Calculated properties

Task: estimate the HSE06 result for interstitial O in bixbyite In2O3 (Ia-3) (charge -1, spin 1/2, about C1 symmetry, nucleus: In with 7 O at 2.15 to 2.33 Å, 2.15 Å from the atom with the most spin) (remark: this charge is never the stable one; the isotropic part lacks core polarization).
Answer: Fermi contact hyperfine parameter a of ¹¹⁵In -171 MHz and axial hyperfine parameter b for indium-115 (with A∥ = a + 2b) -3.76 MHz

Q: What does PBE0-D3(BJ)//ωB97X-D3(BJ) give for the gas-phase dissociation RuCl3(NH2) → RuCl2(NH2) + Cl (remark: not checked against measurements)?
A: The dissociation energy at 0 K is 2.66 eV.

Task: estimate the r2SCAN+rVV10 result for one H2O molecule in densified vitreous SiO2 (at one supercell's bottleneck, ringed by 10 Si and 10 O atoms and centred 2.01 Å from the nearest atom of the empty host, with a closest H–O contact of 1.87 Å) (remark: not checked against measurements; the glass is a bond-switching model; a lower path may be missing).
Answer: permeation barrier (highest point on the lowest-barrier path through the glass, relative to the free gas) 0.55 eV, activation energy for diffusion, from the most stable site to the top of the easiest path through the glass 1.15 eV and zero-point energy correction to the permeation barrier 0.13 eV

Task: estimate the HSE06 on r2SCAN geometries result for an In atom (with a share of the trapped electrons; neighbours O at 2.11, 2.12 and 2.13 Å; nearest metal Ga at 2.59 Å; 3.33 Å from the defect) at interstitial H (charge -1; as a hydroxyl; nearest metals Ga at 2.5 Å, In at 2.6 Å, In at 2.9 Å, Ga at 3.0 Å and In at 3.1 Å) in amorphous In-Ga oxide (In:Ga = 3:1) (remark: such values missed their lab check, which had only other elements; a learned potential made the glass; metals trap two of the electrons, and in HSE06 such forms are almost never as stable as charge +1).
Answer: QCC C_Q for In-115 -427 MHz and quadrupole asymmetry parameter η 0.15

Task: estimate the ωB97M-V/C-PCM//B3LYP-D4 result for the aqueous cleavage of the Si-N bond of Si(NH2)3-NH2 (a cluster model of silicon nitride) by HF with HCl (3 further explicit waters, etchant at 1 mol/L, its parts already together, an alternative to the lowest path found, associative path) (remark: this method missed its lab check; ωB97M-V's Si-N barriers are far below those from measured etch rates).
Answer: largest free energy barrier at 25 °C measured from the reactants or any preceding minimum 39.8 kJ/mol

Task: estimate the PBEsol + Kubo-Greenwood result for Si lattice sites left vacant at random in zirconium monosilicide (Cmcm, no. 63) (mean over directions with stationary atoms, defect-to-lattice-site ratio 6.2:100, or 12% of the silicon positions) (remark: not checked against measurements).
Answer: ρ0 150 μΩ-cm and ρ_res/c (c = defect concentration) 24 μΩ cm per % of sites

Task: estimate the r2SCAN ΔSCF on r2SCAN+rVV10 geometries result for an S atom (bonded to H and C, and to Ir of the surface; donating an H bond to O) of intact adsorbed BuSH on Ir(111), with a quarter layer of O in fcc hollows (2×2) (coverage 0.98 per nm²) (remark: its lab check passed, but had no case like this).
Answer: S 2p3/2 core-electron binding energy (CEBE) from EF on a scale anchored to one measured line 163.34 eV

Q: What does scalar-relativistic Hartree-Fock give for an isolated pair of neutral S and Ir atoms (lowest electronic state found, relative to the separate atoms) (remark: not checked against measurements)?
A: The interatomic potential at 0.3 Å is 7228.0 eV, the interatomic potential at 0.35 Å is 4848.7 eV, the interatomic potential at 0.4 Å is 3362.0 eV, the interatomic potential at 0.45 Å is 2375.9 eV, the interatomic potential at 0.5 Å is 1711.6 eV and the interatomic potential at 0.6 Å is 947.6 eV.

Q: What does transition-state theory on r2SCAN+rVV10 give for the reaction HfCp(OMe)3 → Hf(OMe)3* + C5H5* (HfCp(OMe)3 = (cyclopentadienyl)trimethoxohafnium) on clean Co(0001) surface (in-plane cell area 0.84 nm², pressure of the gas 10 Pa) (remark: this method missed its lab check on sticking probabilities; crowded by its periodic images; the saddle covers only part of the step; the saddle may be that of another motion; with estimated vibrations)?
A: The log10 of the pre-exponential factor for the reaction from the adsorbed state in s⁻¹ at 250 °C is 12.2 and the log10 of the rate constant from the adsorbed state in s⁻¹ at 250 °C is 6.1.

Task: estimate the PBEsol on r2SCAN+rVV10 geometries result for the short-circuited Ag/BaTiO3/Ag heterostructure (tetragonal P4mm film, all layers (001)-oriented) (17 cation planes thick, ending in BaO, fcc Ag strained to fit the film, abrupt single-domain model) (remark: the same calculation in r2SCAN+rVV10 missed its lab check; sensitive to the k-mesh; includes any change in the interface's bonding).
Answer: n-type Schottky barrier for P away from the electrode relative to P toward it 0.69 eV

Q: What does harmonic transition-state theory on RPBE//rev-vdW-DF2 give for the reaction Al(CH2CHCH2)(C2H5)* → Al(CH2CHCH2)* + C2H5* on Al/Ni-terminated NiAl(110)?
A: The log10 k_fwd (s⁻¹) at 200 °C is 4.3, the log10 k_fwd (s⁻¹) at 300 °C is 5.9, the log10 k_fwd (s⁻¹) at 400 °C is 7.0 and the 300 °C reverse rate constant per site at unit coverages, log10(k/s⁻¹) is 8.6.

Q: What does r2SCAN ΔSCF give for an O atom (neighbours Ga at 1.85 Å (which has 4 O), In at 2.09 Å (4 O), In at 2.11 Å (3 O); 3.23 Å from the defect) at an O vacancy holding one H (charge -1; as H on metal; the missing O was bonded to 3 In; nearest metals In at 2.1 Å, In at 2.1 Å, In at 3.1 Å, In at 3.6 Å and Ga at 3.7 Å) in amorphous In-Ga-Zn oxide (In:Ga:Zn = 10:1:1) (remark: not checked against measurements; a learned potential made the glass; it may ionize in a larger cell; metals trap two of the electrons, and in HSE06 such forms are almost never as stable as charge +1; includes a lasting rearrangement of the glass; without the cell's charged background, about 0.2 eV higher per unit of positive charge)?
A: The ΔBE(O 1s) relative to the O mean in the defect-free film is 0.24 eV.

Q: What does ωB97X-D3(BJ) give for gaseous AlH2(NMe3)⁻ (singlet, anion of: dihydrido(trimethylamine)aluminium)?
A: The zero-point vibrational energy (ZPVE) is 3.641 eV.

Task: estimate the B2GP-PLYP-D3(BJ)//ωB97X-D3(BJ) result for the gas-phase dissociation BuPO3H2 → CH3CH2CH2CH2P(O)OH + OH (parent molecule: butylphosphonic acid) (remark: not checked against measurements).
Answer: dissociation energy at 0 K 5.03 eV

Q: What does ωB97M-V//ωB97X-D3(BJ) give for MoO2(OH)2 → MoO(OH)2 + O (gas phase) (remark: not checked against measurements; a ground state's spin is unsure)?
A: The dissociation energy at 0 K is 6.28 eV.

Task: estimate the transition-state theory with Eckart tunneling on ωB97M-V//ωB97X-D3(BJ) result for the gas-phase oxidative addition of H2O to IrCl(CO)3 to form IrH(OH)Cl(CO)3 (remark: this method missed its lab check on rates; may be far slower at low pressure).
Answer: log10 P_rxn (per collision, T = 100 °C, high-pressure limit) -29.5, log10 P_rxn (per collision, T = 200 °C, high-pressure limit) -24.2, log10 P_rxn (per collision, T = 300 °C, high-pressure limit) -20.8 and log10 P_rxn (per collision, T = 400 °C, high-pressure limit) -18.3